First-principles data

With HSE06 (partly with r2SCAN force constants) + T-matrix and Boltzmann transport, we obtain for interstitial Au in zinc-blende GeSi (F-43m) (ordered model, charge +1, no free-carrier scattering, 1e20 defects/cm³) (remark: the same calculation in r2SCAN missed its lab check on dopants that give free carriers; the real, disordered material conducts heat much less well; rough, as an atom is too loosely held to be harmonic) a mean phonon-defect scattering rate from the force-constant change alone (0.5 THz) of 0.011 ns⁻¹, a mean phonon-defect scattering rate from the force-constant change alone (1 THz) of 0.19 ns⁻¹, a mean phonon-defect scattering rate from the force-constant change alone (1.5 THz) of 1.3 ns⁻¹, a mean phonon-defect scattering rate from the force-constant change alone (2 THz) of 12 ns⁻¹, a mean phonon-defect scattering rate from the force-constant change alone (3 THz) of 96 ns⁻¹ and a mean phonon-defect scattering rate from the force-constant change alone (4 THz) of 97 ns⁻¹. With r2SCAN + T-matrix and Boltzmann transport, we obtain for interstitial B in wurtzite GaN (P63mc) (charge +1, no free-carrier scattering, 1e20 defects/cm³) (remark: this method missed its lab check on dopants that give free carriers; the defect's scattering is probably a little low) a mean phonon-defect scattering rate from the force-constant change alone (1 THz) of 0.097 ns⁻¹, a mean phonon-defect scattering rate from the force-constant change alone (1.5 THz) of 0.55 ns⁻¹, a mean phonon-defect scattering rate from the force-constant change alone (2 THz) of 2.1 ns⁻¹, a mean phonon-defect scattering rate from the force-constant change alone (3 THz) of 25 ns⁻¹, a mean phonon-defect scattering rate from the force-constant change alone (4 THz) of 110 ns⁻¹ and a mean phonon-defect scattering rate from the force-constant change alone (6 THz) of 48 ns⁻¹. Calculations on C on the O site (CO) in β-Ga2O3 (C2/m) (threefold (two tetrahedral Ga neighbors) O site, charge -1, 1 unpaired electron, no free-carrier scattering, 1e20 defects/cm³) with HSE06 (partly with r2SCAN force constants) + T-matrix and Boltzmann transport (remark: the same calculation in r2SCAN missed its lab check on dopants that give free carriers; the defect's scattering is probably a little low; leaves out scattering by the defect's spin or reorientation) yield a mean phonon-defect scattering rate from the force-constant change alone (1.5 THz) of 0.41 ns⁻¹, a mean phonon-defect scattering rate from the force-constant change alone (2 THz) of 2.0 ns⁻¹, a mean phonon-defect scattering rate from the force-constant change alone (3 THz) of 19 ns⁻¹, a mean phonon-defect scattering rate from the force-constant change alone (4 THz) of 45 ns⁻¹ and a mean phonon-defect scattering rate from the force-constant change alone (6 THz) of 41 ns⁻¹. Calculations on a W substitutional (WC) in cubic C (Fd-3m) (charge -1, 1 unpaired electron, no free-carrier scattering, 1e20 defects/cm³) with HSE06 (partly with r2SCAN force constants) + T-matrix and Boltzmann transport (remark: the same calculation in r2SCAN missed its lab check on dopants that give free carriers; leaves out scattering by the defect's spin or reorientation; rough, as its electronic state depends on the k-points; the force constants are rough) yield a mean phonon-defect scattering rate from the force-constant change alone (4 THz) of 0.96 ns⁻¹, a mean phonon-defect scattering rate from the force-constant change alone (6 THz) of 5.2 ns⁻¹, a mean phonon-defect scattering rate from the force-constant change alone (8 THz) of 19 ns⁻¹, a mean phonon-defect scattering rate from the force-constant change alone (12 THz) of 230 ns⁻¹, a mean phonon-defect scattering rate from the force-constant change alone (16 THz) of 230 ns⁻¹ and a mean phonon-defect scattering rate from the force-constant change alone (24 THz) of 120 ns⁻¹. Calculations on Ce on the Ga site (CeGa) in rhombohedral ZnInGaO4 (R3m) (ordered model, charge +1, no free-carrier scattering, 1e20 defects/cm³) with PBEsol (partly with r2SCAN force constants) + T-matrix and Boltzmann transport (remark: the same calculation in r2SCAN missed its lab check on dopants that give free carriers; the defect's scattering is probably a little low; the real, disordered material conducts heat much less well) yield a mean phonon-defect scattering rate from the force-constant change alone (0.5 THz) of 0.012 ns⁻¹, a mean phonon-defect scattering rate from the force-constant change alone (1 THz) of 0.20 ns⁻¹, a mean phonon-defect scattering rate from the force-constant change alone (1.5 THz) of 1.2 ns⁻¹, a mean phonon-defect scattering rate from the force-constant change alone (2 THz) of 12 ns⁻¹, a mean phonon-defect scattering rate from the force-constant change alone (3 THz) of 59 ns⁻¹ and a mean phonon-defect scattering rate from the force-constant change alone (4 THz) of 48 ns⁻¹. With HSE06 (partly with r2SCAN force constants) + T-matrix and Boltzmann transport, we obtain for W on the Ga site (WGa) in ZB GaAs (neutral, 1 unpaired electron, 1e20 defects/cm³) (remark: the same calculation in r2SCAN missed its lab check; leaves out scattering by the defect's spin or reorientation; from a small supercell, whose images affect the defect strongly; the force constants are rough) a mean phonon-defect scattering rate from the force-constant change alone (0.5 THz) of 0.038 ns⁻¹, a mean phonon-defect scattering rate from the force-constant change alone (1 THz) of 0.60 ns⁻¹, a mean phonon-defect scattering rate from the force-constant change alone (1.5 THz) of 3.5 ns⁻¹, a mean phonon-defect scattering rate from the force-constant change alone (2 THz) of 17 ns⁻¹, a mean phonon-defect scattering rate from the force-constant change alone (3 THz) of 56 ns⁻¹ and a mean phonon-defect scattering rate from the force-constant change alone (4 THz) of 4.0 ns⁻¹. With r2SCAN + T-matrix and Boltzmann transport, we obtain for Ir on the Si site (IrSi) in beta-Si3N4 (charge +1, no free-carrier scattering, 1e20 defects/cm³) (remark: this method missed its lab check on dopants that give free carriers; the defect's scattering is probably a little low; this method makes the pure crystal's conductivity far too high) a mean phonon-defect scattering rate from the force-constant change alone (2 THz) of 1.3 ns⁻¹, a mean phonon-defect scattering rate from the force-constant change alone (3 THz) of 16 ns⁻¹, a mean phonon-defect scattering rate from the force-constant change alone (4 THz) of 37 ns⁻¹, a mean phonon-defect scattering rate from the force-constant change alone (6 THz) of 170 ns⁻¹, a mean phonon-defect scattering rate from the force-constant change alone (8 THz) of 150 ns⁻¹ and a mean phonon-defect scattering rate from the force-constant change alone (12 THz) of 120 ns⁻¹. With r2SCAN + T-matrix and Boltzmann transport, we obtain for S on O's site in rutile SnO2 (P42/mnm) (neutral, 1e20 defects/cm³) (remark: this method missed its lab check) a mean phonon-defect scattering rate from the force-constant change alone (1.5 THz) of 0.76 ns⁻¹, a mean phonon-defect scattering rate from the force-constant change alone (2 THz) of 3.2 ns⁻¹, a mean phonon-defect scattering rate from the force-constant change alone (3 THz) of 59 ns⁻¹, a mean phonon-defect scattering rate from the force-constant change alone (4 THz) of 56 ns⁻¹, a mean phonon-defect scattering rate from the force-constant change alone (6 THz) of 64 ns⁻¹ and a mean phonon-defect scattering rate from the force-constant change alone (8 THz) of 81 ns⁻¹. With PBEsol (partly with r2SCAN force constants) + T-matrix and Boltzmann transport, we obtain for Y on the Si site (YSi) in 3C-SiC (charge +1, 2 unpaired electrons, no free-carrier scattering, 1e20 defects/cm³) (remark: the same calculation in r2SCAN missed its lab check on dopants that give free carriers; the defect's scattering is probably a little low; leaves out scattering by the defect's spin or reorientation; from a small supercell, whose images affect the defect strongly) a mean phonon-defect scattering rate from the force-constant change alone (2 THz) of 1.6 ns⁻¹, a mean phonon-defect scattering rate from the force-constant change alone (3 THz) of 16 ns⁻¹, a mean phonon-defect scattering rate from the force-constant change alone (4 THz) of 260 ns⁻¹, a mean phonon-defect scattering rate from the force-constant change alone (6 THz) of 230 ns⁻¹, a mean phonon-defect scattering rate from the force-constant change alone (8 THz) of 140 ns⁻¹ and a mean phonon-defect scattering rate from the force-constant change alone (12 THz) of 69 ns⁻¹. Calculations on Ba on Zn's site in wurtzite ZnO (P63mc) (neutral, 1e20 defects/cm³) with HSE06 (partly with r2SCAN force constants) + T-matrix and Boltzmann transport (remark: the same calculation in r2SCAN missed its lab check; the longest shear waves are probably too slow) yield a mean phonon-defect scattering rate from the force-constant change alone (0.5 THz) of 0.097 ns⁻¹ and a mean phonon-defect scattering rate from the force-constant change alone (1 THz) of 1.8 ns⁻¹. Calculations on the As interstitial (As_i) in monoclinic HfO2 (charge +3, no free-carrier scattering, 1e20 defects/cm³) with HSE06 (partly with r2SCAN force constants) + T-matrix and Boltzmann transport (remark: the same calculation in r2SCAN missed its lab check on dopants that give free carriers; the defect's scattering is probably a little low; the host's anharmonic force constants fit less well than usual) yield a mean phonon-defect scattering rate from the force-constant change alone (1.5 THz) of 7.1 ns⁻¹, a mean phonon-defect scattering rate from the force-constant change alone (2 THz) of 30 ns⁻¹, a mean phonon-defect scattering rate from the force-constant change alone (3 THz) of 120 ns⁻¹, a mean phonon-defect scattering rate from the force-constant change alone (4 THz) of 150 ns⁻¹, a mean phonon-defect scattering rate from the force-constant change alone (6 THz) of 170 ns⁻¹ and a mean phonon-defect scattering rate from the force-constant change alone (8 THz) of 200 ns⁻¹. Calculations on P on the Zn site (PZn) in zinc-blende ZnSe (charge +1, no free-carrier scattering, 1e20 defects/cm³) with r2SCAN + T-matrix and Boltzmann transport (remark: this method missed its lab check on dopants that give free carriers; the defect's scattering is probably a little low) yield a mean phonon-defect scattering rate from the force-constant change alone (0.5 THz) of 2.4 ns⁻¹, a mean phonon-defect scattering rate from the force-constant change alone (1 THz) of 240 ns⁻¹, a mean phonon-defect scattering rate from the force-constant change alone (1.5 THz) of 110 ns⁻¹, a mean phonon-defect scattering rate from the force-constant change alone (2 THz) of 52 ns⁻¹ and a mean phonon-defect scattering rate from the force-constant change alone (3 THz) of 33 ns⁻¹. Calculations on Mo on the In site (MoIn) in ZB InAs (charge +1, 2 unpaired electrons, no free-carrier scattering, 1e20 defects/cm³) with r2SCAN + T-matrix and Boltzmann transport (remark: this method missed its lab check on dopants that give free carriers; the defect's scattering is probably a little low; leaves out scattering by the defect's spin or reorientation; the host's gap nearly or wholly closes in this functional) yield a mean phonon-defect scattering rate from the force-constant change alone (0.5 THz) of 0.031 ns⁻¹, a mean phonon-defect scattering rate from the force-constant change alone (1 THz) of 1.4 ns⁻¹, a mean phonon-defect scattering rate from the force-constant change alone (1.5 THz) of 17 ns⁻¹ and a mean phonon-defect scattering rate from the force-constant change alone (2 THz) of 49 ns⁻¹. Calculations on Hf on B's site in cubic BAs (F-43m) (charge -1, Hf relaxed off the site, like an interstitial beside a vacancy, no free-carrier scattering, 1e20 defects/cm³) with HSE06 (partly with r2SCAN force constants) + T-matrix and Boltzmann transport (remark: the same calculation in r2SCAN missed its lab check on dopants that give free carriers; rough, as its electronic state depends on the k-points; rough, as a distortion around the defect is nearly unstable) yield a mean phonon-defect scattering rate from the force-constant change alone (1.5 THz) of 33 ns⁻¹, a mean phonon-defect scattering rate from the force-constant change alone (2 THz) of 330 ns⁻¹, a mean phonon-defect scattering rate from the force-constant change alone (3 THz) of 190 ns⁻¹, a mean phonon-defect scattering rate from the force-constant change alone (4 THz) of 200 ns⁻¹, a mean phonon-defect scattering rate from the force-constant change alone (6 THz) of 170 ns⁻¹ and a mean phonon-defect scattering rate from the force-constant change alone (8 THz) of 160 ns⁻¹. With HSE06 (partly with r2SCAN force constants) + T-matrix and Boltzmann transport, we obtain for the Al interstitial (Al_i) in zinc-blende InP (charge +2, 1 unpaired electron, no free-carrier scattering, 1e20 defects/cm³) (remark: the same calculation in r2SCAN missed its lab check on dopants that give free carriers; the defect's scattering is probably a little low; leaves out scattering by the defect's spin or reorientation) a mean phonon-defect scattering rate from the force-constant change alone (0.5 THz) of 0.0084 ns⁻¹, a mean phonon-defect scattering rate from the force-constant change alone (1 THz) of 0.40 ns⁻¹, a mean phonon-defect scattering rate from the force-constant change alone (1.5 THz) of 12 ns⁻¹, a mean phonon-defect scattering rate from the force-constant change alone (2 THz) of 65 ns⁻¹ and a mean phonon-defect scattering rate from the force-constant change alone (3 THz) of 71 ns⁻¹. Calculations on the As interstitial (As_i) in zinc-blende BP (charge +1, no free-carrier scattering, 1e20 defects/cm³) with HSE06 (partly with r2SCAN force constants) + T-matrix and Boltzmann transport (remark: the same calculation in r2SCAN missed its lab check on dopants that give free carriers; from a small supercell, whose images affect the defect strongly) yield a mean phonon-defect scattering rate from the force-constant change alone (1.5 THz) of 0.25 ns⁻¹, a mean phonon-defect scattering rate from the force-constant change alone (2 THz) of 0.92 ns⁻¹, a mean phonon-defect scattering rate from the force-constant change alone (3 THz) of 7.8 ns⁻¹, a mean phonon-defect scattering rate from the force-constant change alone (4 THz) of 96 ns⁻¹, a mean phonon-defect scattering rate from the force-constant change alone (6 THz) of 160 ns⁻¹ and a mean phonon-defect scattering rate from the force-constant change alone (8 THz) of 130 ns⁻¹.